First-principles data

Task: estimate the DFT-HSE06 result for H interstitial in a stack of amorphous HfO₂ between two Ti₃AlC(001) electrodes (N = 7.2×10¹³ cm⁻², inside the electrode at 4.0 Å from interface 1) (remark: one site in one model; run without spin).
Answer: hydrogen Bader charge -0.90 e